Calculations on MnCl2 (P42/mnm) (element: Cl) with r²SCAN+U yield a Cl EFG Vzz of -9.82 10²¹ V/m², a field-gradient asymmetry (Vxx − Vyy)/Vzz at the Cl nucleus of 0.39, a ³⁵Cl NQCC of 19.40 MHz and a ν_NQR(³⁵Cl) of 9.95 MHz.
With r²SCAN+D4, we obtain for monoclinic PBrCl8 (#8) (element: Cl) a Cl EFG Vzz of 57.72 10²¹ V/m², a field-gradient asymmetry (Vxx − Vyy)/Vzz at the Cl nucleus of 0.01, a ³⁵Cl NQCC of 114.03 MHz and a ν_NQR(³⁵Cl) of 57.02 MHz.